First-principles data

hexagonal SiGe (P6_3/mmc) | GGA-PBEsol | bulk modulus B0 81 GPa
B2 RhAl (Pm-3m) | GGA-PBEsol | bulk modulus B0 213 GPa
1T-HfS2 (P-3m1), -0.8% biaxial strain in the (0001) plane | PBE+D3(BJ) | minimum optical phonon frequency ω_min at the Γ point (imaginary modes negative) 153.9 cm⁻¹ | average high-frequency dielectric constant 9.300 | directionally averaged long-wavelength refractive index 3.050 [measured: unstrained HfS2 (P-3m1): electronic permittivity 6.2 (in the basal plane, infrared reflectivity), refractive index 2.49]
monoclinic Y2GeSiO7 (Cm) | GGA-PBEsol | shortest bond length from O to its first coordination sphere 1.640 Å | longest O bond length in the first coordination shell 1.756 Å
Al2AsSb (R3m), +1.6% biaxial strain in the (10-10) plane | MACE-MPA-0+D3(BJ) (machine-learned potential) (remark: without LO-TO splitting) | highest-frequency Γ mode without LO–TO splitting 338 cm⁻¹
cubic Cs2MoTlF6 (Fm-3m) | PW91 | electron band mass 0.60 m_e
Ti3Si3N8 (R-3m) | GGA-PBE | V/N 9.8 Å³/atom
hexagonal RhCo3 (P-6m2), +3.6% uniaxial strain along [0001], other dimensions held | GGA-PBEsol | density of electronic states g(E) within roughly 0.4 eV on either side of the Fermi level 1.178 states/eV per atom | maximum local spin moment 1.659 μ_B | E(ε) − E(0) 18.26 meV per atom | axial stress under uniaxial loading (tensile positive) 14.05 GPa